Computed values

LAK on r²SCAN geometries run on a-InGaO (In:Ga = 1:2), O atom (bonded to 2 In and 2 Ga at 1.92 to 2.29 Å), defect-free, melt-quenched sample 7 (remark: such values missed their lab check; a learned potential made the glass) finished: C_Q (e²qQ/h) of ¹⁷O = 1.39 MHz
HSE06 on r²SCAN geometries run on a-InGaO (In:Ga = 3:1), O atom (bonded to 3 In and 1 Ga; 2.94 Å from the defect) at an O vacancy (charge +2; the missing O was bonded to 3 In and 1 Ga; nearest metals In at 2.1 Å, Ga at 2.4 Å, In at 2.5 Å, In at 2.7 Å and Ga at 3.3 Å) (remark: such values missed their lab check; a learned potential made the glass) finished: C_Q (e²qQ/h) of ¹⁷O = 1.99 MHz
r2SCAN run on amorphous In-Ga oxide (In:Ga = 1:5), O atom (bonded to 3 Ga; to 1 In and 3 Ga without the defect; 2.37 Å from the defect) at an O vacancy (charge +2; the missing O was bonded to 1 In and 2 Ga; nearest metals Ga at 1.7 Å, Ga at 2.3 Å, In at 2.5 Å, Ga at 3.0 Å and Ga at 3.2 Å) (remark: such values missed their lab check; a learned potential made the glass) finished: C_Q (e²qQ/h) of ¹⁷O = 5.64 MHz, asymmetry ηQ of the quadrupole coupling tensor = 0.37
LAK on r²SCAN geometries run on amorphous Ga-Zn oxide (Ga:Zn = 2:1), O atom (bonded to 3 Ga at 1.83 to 1.87 Å), defect-free, quenched sample 5 (remark: such values missed their lab check; a learned potential made the glass) finished: C_Q (e²qQ/h) of ¹⁷O = 4.12 MHz
HSE06 on r²SCAN geometries run on amorphous In-Ga-Zn-O (In:Ga:Zn = 4:1:1), O atom (bonded to 3 In and 1 Zn; 3.49 Å from the defect) at an O vacancy (charge +2; the missing O was bonded to 2 In and 1 Zn; nearest metals In at 2.3 Å, Zn at 2.4 Å, In at 2.6 Å, Zn at 2.9 Å and In at 3.1 Å) (remark: such values missed their lab check; a learned potential made the glass) finished: C_Q (e²qQ/h) of ¹⁷O = -0.89 MHz
HSE06 on r²SCAN geometries run on amorphous Ga-Zn oxide (Ga:Zn = 1:1), O atom (bonded to 4 Zn; 3.37 Å from the defect) at an O vacancy holding one H (charge +1; as H on metal; the missing O was bonded to 1 Ga and 3 Zn; nearest metals Zn at 1.9 Å, Zn at 1.9 Å, Ga at 2.0 Å, Zn at 2.4 Å and Zn at 3.7 Å) (remark: such values missed their lab check; a learned potential made the glass) finished: C_Q (e²qQ/h) of ¹⁷O = -2.61 MHz
HSE06 on r²SCAN geometries run on amorphous In-Ga-Zn-O (In:Ga:Zn = 3:2:1), O atom (bonded to 1 In, 1 Ga and 1 Zn; 3.07 Å from the defect) at an O vacancy (charge +2; the missing O was bonded to 4 In; nearest metals In at 2.2 Å, In at 2.4 Å, In at 2.5 Å, In at 2.5 Å and In at 3.0 Å) (remark: such values missed their lab check; a learned potential made the glass) finished: C_Q (e²qQ/h) of ¹⁷O = 4.29 MHz
HSE06 on r²SCAN geometries run on amorphous In-Ga-Zn oxide (In:Ga:Zn = 2:1:1), O atom (bonded to 1 In, 1 Ga and 2 Zn; 2.40 Å from the defect) at an O vacancy holding one H (charge -1; as H on metal; the missing O was bonded to 1 Ga and 2 Zn; nearest metals Zn at 1.6 Å, Ga at 1.6 Å, Zn at 2.6 Å, Zn at 2.7 Å and Zn at 3.4 Å) (remark: such values missed their lab check; a learned potential made the glass; it may ionize in a larger cell; metals trap two of the electrons, and in HSE06 such forms are almost never as stable as charge +1) finished: C_Q (e²qQ/h) of ¹⁷O = -2.86 MHz
r2SCAN run on amorphous In-Ga-Zn-O (In:Ga:Zn = 3:1:1), O atom (bonded to 3 In and 1 Zn; 3.34 Å from the defect) at an O vacancy (charge 0; the missing O was bonded to 2 In and 2 Zn; nearest metals Zn at 1.6 Å, Zn at 1.8 Å, In at 1.8 Å, In at 2.5 Å and Zn at 3.7 Å) (remark: such values missed their lab check; a learned potential made the glass; the sign means little, as η is near 1) finished: C_Q (e²qQ/h) of ¹⁷O = 1.51 MHz, asymmetry ηQ of the quadrupole coupling tensor = 0.90
LAK on r²SCAN geometries run on amorphous In-Zn oxide (In:Zn = 5:1), O atom (bonded to 3 In and 1 Zn; 3.34 Å from the defect) at an O vacancy (charge +2; the missing O was bonded to 4 In; nearest metals In at 1.8 Å, In at 2.4 Å, In at 2.9 Å, In at 3.0 Å and Zn at 3.2 Å) (remark: such values missed their lab check; a learned potential made the glass) finished: C_Q (e²qQ/h) of ¹⁷O = 2.77 MHz
r²SCAN with semicore states run on amorphous In-Ga-Zn-O (In:Ga:Zn = 5:1:6), O atom (bonded to 2 In and 1 Zn at 1.90 to 2.14 Å), defect-free, melt-quenched sample 5 (remark: such values missed their lab check; a learned potential made the glass) finished: C_Q (e²qQ/h) of ¹⁷O = 2.73 MHz
r2SCAN run on amorphous In-Zn oxide (In:Zn = 1:5), O atom (neighbours Zn at 1.95 Å (which has 4 O), Zn at 2.02 Å (5 O), Zn at 2.06 Å (5 O), In at 2.29 Å (4 O); 2.26 Å from the defect) at an O vacancy with one H 4.0 Å away (charge -1; as H on metal; the missing O was bonded to 4 Zn; the metals nearest to the vacant site are In at 1.9 Å, Zn at 2.0 Å, Zn at 2.0 Å, Zn at 2.0 Å and In at 3.2 Å) (remark: such values missed their lab check; a learned potential made the glass; it may ionize in a larger cell; metals trap two of the electrons, and in HSE06 such forms are almost never as stable as charge +1) finished: C_Q (e²qQ/h) of ¹⁷O = 3.36 MHz, asymmetry ηQ of the quadrupole coupling tensor = 0.22
r2SCAN run on amorphous In-Zn oxide (In:Zn = 1:1), O atom (bonded to 3 In and 1 Zn; 3.99 Å from the defect) at interstitial H (charge +1; as a hydroxyl; nearest metals In at 2.6 Å, Zn at 2.6 Å, In at 2.6 Å, In at 2.7 Å and In at 3.2 Å) (remark: such values missed their lab check; a learned potential made the glass) finished: C_Q (e²qQ/h) of ¹⁷O = 2.31 MHz, asymmetry ηQ of the quadrupole coupling tensor = 0.57
LAK on r²SCAN geometries run on a-InGaO (In:Ga = 2:1), O atom (bonded to 4 In; 2.41 Å from the defect) at an O vacancy holding one H (charge +1; as H on metal; the missing O was bonded to 4 In; nearest metals In at 2.0 Å, In at 2.3 Å, In at 2.4 Å, In at 2.5 Å and In at 3.3 Å) (remark: such values missed their lab check; a learned potential made the glass; includes a lasting rearrangement of the glass) finished: C_Q (e²qQ/h) of ¹⁷O = 2.06 MHz
LAK on r²SCAN geometries run on a-GaZnO (Ga:Zn = 5:1), O atom (neighbours Ga at 1.84 Å (which has 4 O), Ga at 2.01 Å (4 O), Zn at 2.05 Å (5 O), Ga at 2.23 Å (5 O); 2.58 Å from the defect) at an O vacancy (charge +2; the missing O was bonded to 3 Ga; nearest metals Ga at 2.1 Å, Ga at 2.6 Å, Ga at 2.7 Å, Ga at 2.9 Å and Ga at 3.8 Å) (remark: such values missed their lab check; a learned potential made the glass; includes a lasting rearrangement of the glass) finished: C_Q (e²qQ/h) of ¹⁷O = 2.30 MHz, asymmetry ηQ of the quadrupole coupling tensor = 0.68
LAK on r²SCAN geometries run on amorphous In-Ga-Zn-O (In:Ga:Zn = 1:3:2), O atom (bonded to 2 In, 1 Ga and 1 Zn; 3.53 Å from the defect) at an O vacancy (charge +2; the missing O was bonded to 2 In and 1 Ga; nearest metals In at 2.2 Å, Ga at 2.8 Å, In at 3.0 Å, Zn at 3.2 Å and Ga at 3.3 Å) (remark: such values missed their lab check; a learned potential made the glass) finished: C_Q (e²qQ/h) of ¹⁷O = -3.08 MHz